{"formula": "orthorhombic molybdenum hemicarbide", "sg": "#60", "case": "migration of the silver interstitial, b > c > a", "xc": "PBEsol on r²SCAN geometries", "remark": "not checked against measurements", "migration barrier (along [001]) [eV]": 0.78, "migration barrier (in all three dimensions) [eV]": 2.06, "solution energy at the highest saddle (against bulk Ag) [eV]": 7.62}